DFT results

reduced-density amorphous InGaZnO₄ (ρ = 5.53 g cm⁻³), Zn atom (bonded to 4 O at 1.89 to 2.40 Å), defect-free, quenched sample 8; r²SCAN with semicore states (remark: such values missed their lab check; a learned potential made the glass); ⁶⁷Zn NQCC (C_Q): 42.2 MHz
S at the Σ19 (331)[1-10] symmetric tilt grain boundary in fcc Cu, interstitial, 3.59 solute atoms per nm²; r2SCAN meta-GGA (remark: the solute changed the boundary's structure); shortest S–Cu interatomic distance: 2.35 Å; smallest distance between two S atoms: 2.53 Å; sulfur solute charge by Bader partitioning: -0.63 e; additional expansion perpendicular to the boundary plane vs. the clean boundary: 0.62 Å